Computed values

a Ga vacancy near the interface of Al2O3 on Ga-terminated GaAs(001), 6.1 Å into the GaAs from interface 1, the upper cation-terminated (001) face of GaAs against Al2O3, at a site bonded to 4 As / TASK (remark: one site in one model; shallow levels aren't counted; the defect moves or rebonds away from this site) / stable defect charge at EF − EV = 0, with EV that of GaAs 1 e / stable defect charge state at EF = EC of GaAs -3 e
H_i near the interface of Al0.25Ga0.75As grown pseudomorphically on GaAs(001), 0.1 Å into the GaAs from interface 1, bonded to 1 As + 1 Ga at charge +1, bonded to 1 Ga at charge -1 / TASK (remark: one site in one model; shallow levels aren't counted) / stable defect charge at EF − EV = 0, with EV that of GaAs 1 e / stable defect charge state at EF = EC of GaAs -1 e